Simulation summary

At the GGA-PBEsol level, the LaMg5Sr4(110) surface (P4/mmm, no. 123) (t_film = 5.7 Å) shows a density of states within about 0.2 eV of the Fermi level of 1.056 states/eV per atom. According to PBEsol+DMFT, a neutral N vacancy in Cs2FeNiC6N6 (Fm-3m) (32-atom cell) has a largest lasting moment of a d shell in the paramagnet of 1.842 μB and a largest instantaneous moment of a d shell of 1.913 μB. At the HSE level, CuSrO2 (Cmcm, no. 63) shows a density of states within about 0.4 eV of the Fermi level of 0.119 states/eV per atom. According to HISS+SOC, the CoRuTa2Si2(11-20) surface (R-3m, no. 166) (t_film = 5.9 Å) has a calculated band gap of 0.00 eV. At the SOGGA level, a neutral Nb vacancy in Mg2NbRh4In (P4/mmm) (32-atom cell, from the pure elements) (remark: doubtful: it includes the strain energy of another functional's geometry) shows a defect formation energy of 3.69 eV. According to HSE, a neutral v(Sb) center in full-Heusler AuBa2Sb (periodic cell with 32 atoms) (remark: doubtful) has a net spin moment of the cell of 1 μB. At the GGA-PBEsol level, a neutral O(i) center in InZn2Mg5 (Fmmm, no. 69) (periodic cell with 32 atoms) shows a density of states within about 0.4 eV of the Fermi level of 0.372 states/eV per atom. At the HSE level, Zr substituting for Nb in K2TaNbO6 (Cm) (1 in 4) (remark: doubtful) shows a net spin moment of the cell of 1 μB. At the r²SCAN level, the Ni9PtMn2(0001) surface (P-3m1, no. 164) (t_film = 12.3 Å) shows a density of states within about 0.2 eV of the Fermi level of 0.760 states/eV per atom, a spin polarisation near the Fermi level of -60.45 % and a largest spin moment on one atom of 3.921 μB. According to r²SCAN, the Zn6NiIrBa2(11-20) surface (R-3m, no. 166) (t_film = 13.2 Å) has a density of states within about 0.2 eV of the Fermi level of 0.401 states/eV per atom. According to GGA-PBEsol, the GaAuZr(110) surface (F-43m, no. 216) (t_film = 17.6 Å) has a work function of 3.96 eV. At the HSE level, the KBr2(010) surface (C2/m, no. 12) (t_film = 7.4 Å) shows an ionization potential of 6.60 eV. At the HSE level, GaZn7Pd4La (P1, no. 1) (middle pair) shows a density of states within about 0.4 eV of the Fermi level of 0.363 states/eV per atom. According to HSE, the Ag2Ca3F8(001) surface (P2/m, no. 10) (t_film = 9.6 Å) has a calculated band gap of 4.48 eV. At the HISS level, the (001) surface of pyrite-type GeN2 (Pa-3) (4.7 Å film) shows a calculated smallest direct gap of 3.610 eV. According to r²SCAN+SOC, the IrHfCa(100) surface (P4/nmm, no. 129) (t_film = 6.7 Å) has a work function of 3.50 eV.